DFT results

Q: What does ωB97M-V//PBE0-D3(BJ) in PySCF give for the gas-phase reaction FeCl3 → FeCl2 + Cl (remark: unsure, as CCSD(T) disagrees)?
A: The enthalpy of bond dissociation at 298 K is 196.2 kJ/mol.

Q: What does ωB97M-V//PBE0-D3(BJ) give for the gas-phase reaction GeH2(py) → GeH2 + pyridine (py: pyridine) (remark: not checked against measurements)?
A: The enthalpy of bond dissociation at 298 K is 101.9 kJ/mol, the free energy change ΔG for the reaction at 298 K, 1 bar is 61 kJ/mol, the free energy change ΔG for the reaction at 500 K, 1 bar is 32 kJ/mol and the free energy change ΔG for the reaction at 700 K, 1 bar is 4 kJ/mol.

Q: What does r²SCAN-D4//PBE0-D3(BJ) give for the gas-phase reaction Fe(CO)4(PMe3) → Fe(CO)4 + PMe3 (remark: this method missed its lab check; a ground state's spin is unsure)?
A: The enthalpy of bond dissociation at 298 K is 226.4 kJ/mol.

Q: What does r²SCAN-D4//PBE0-D3(BJ) give for the gas-phase reaction GaH3(AsH3) → GaH3 + AsH3 (remark: this method missed its lab check)?
A: The enthalpy of bond dissociation at 298 K is 43.2 kJ/mol.

Task: estimate the PBE0-D3(BJ) result for the gas-phase reaction AlH2(OiPr) → AlH(OiPr) + H (remark: not checked against measurements).
Answer: enthalpy of bond dissociation at 298 K 332.5 kJ/mol and ΔS(298 K, 1 bar) for the reaction 117 J/(mol K)

Task: estimate the PBE0-D3(BJ) result for the gas-phase reaction Zr(NMe2)3(OEt) → Zr(NMe2)2(OEt) + NMe2 (remark: not checked against measurements).
Answer: enthalpy of bond dissociation at 298 K 349.0 kJ/mol and ΔS(298 K, 1 bar) for the reaction 180 J/(mol K)

Task: estimate the r²SCAN-D4//PBE0-D3(BJ) result for the gas-phase reaction PtF6 → PtF5 + F (remark: not checked against measurements; the functionals disagree widely; spin-orbit coupling is treated only roughly).
Answer: enthalpy of bond dissociation at 298 K 271.7 kJ/mol

Task: estimate the CCSD(T)//PBE0-D3(BJ) result for the gas-phase reaction GeEt3 → GeEt2 + Et.
Answer: enthalpy of bond dissociation at 298 K 190.2 kJ/mol

Q: What does ωB97M(2)//PBE0-D3(BJ) give for the gas-phase reaction TiCl3(OAc) → TiCl3 + OAc (remark: not checked against measurements)?
A: The enthalpy of bond dissociation at 298 K is 400.6 kJ/mol.

Q: What does PBE0-D3(BJ) give for the gas-phase reaction AlMe3(CO) → AlMe3 + CO (remark: this method missed its lab check)?
A: The enthalpy of bond dissociation at 298 K is 36.0 kJ/mol and the ΔS(298 K, 1 bar) for the reaction is 142 J/(mol K).

Q: What does ωB97M(2)//PBE0-D3(BJ) give for the gas-phase reaction Cu(acac)(PH3) → Cu(acac) + PH3 (acac: acetylacetonato) (remark: this method missed its lab check)?
A: The enthalpy of bond dissociation at 298 K is 147.5 kJ/mol.

Task: estimate the PBE0-D3(BJ) result for the gas-phase reaction InCl2(NHtBu) → InCl2 + NHtBu (remark: not checked against measurements).
Answer: enthalpy of bond dissociation at 298 K 251.3 kJ/mol and ΔS(298 K, 1 bar) for the reaction 183 J/(mol K)